We ran OFR2 on a neutral P-on-Al antisite in InGa2AlP4 [P3m1] (32-atom cell, from the pure elements) (remark: doubtful: it includes the strain energy of another functional's geometry) and found that its defect formation energy is 2.9 eV.

We ran MACE-MPA-0 (machine-learned potential) on a neutral Zn vacancy in LiZn2AlO4 [I-42m] (40-atom cell, from the pure elements) and found that its defect formation energy is 4.7 eV.

We ran r2SCAN on a neutral Ca-on-Sn antisite in CaLaAuSn [F-43m] (32-atom cell, from the pure elements) (remark: doubtful) and found that its defect formation energy is 1.7 eV.

When a neutral Se self-interstitial in CaLa3Se4 [#65] (32-atom cell, from the pure elements) is calculated with HSE06 (remark: doubtful: it includes the strain energy of another functional's geometry), the defect formation energy is 0.5 eV.

We ran r2SCAN on a neutral vacant Ga site in Ga3Al4P7 [#146] (28-atom cell, from the pure elements) and found that its defect formation energy is 4.9 eV.

When a neutral Au vacancy (site 2 of 5) in Au12AgZn3 [P4/mmm] (32-atom cell, from the pure elements) is calculated with MACE-MPA-0 (machine-learned potential), the defect formation energy is 0.4 eV.

When a neutral vacant Br site in CuFeCl3Br [#1] (24-atom cell, from the pure elements) is calculated with r2SCAN (remark: doubtful: it includes the strain energy of another functional's geometry), the defect formation energy is 2.0 eV.

We ran r2SCAN on a neutral vacant As site (site 7 of 8) in ordered Ga0.75Al0.25As [#160] (48-atom cell, from the pure elements) and found that its defect formation energy is 3.8 eV.